Simulation summary

Calculations on orthorhombic Nb3CN2 in Pmmm, orthorhombic with MACE-MPA-0 (machine-learned potential) yield a volume of 11.1 Å³/atom.
Calculations on rhombohedral hafnium tin selenide (HfSnSe4) in R-3m, rhombohedral (6 GPa) with LAK yield a volume of 22.4 Å³/atom.
Calculations on MgZnO2 in C2/m (+2% uniaxial strain along [010]) with PBEsol yield a volume of 9.6 Å³/atom.
With PBEsol, we obtain for trigonal Cu2SSe in P3m1, trigonal a volume of 17.6 Å³/atom.